Calculations on germanium monosulfide (#51) with rev-vdW-DF2 yield a ΔH<sub>f</sub> of -0.28 eV/atom. Experimentally, GeS (orthorhombic, Pnma) has a formation enthalpy of -69 kJ/mol, or -0.358 eV/atom.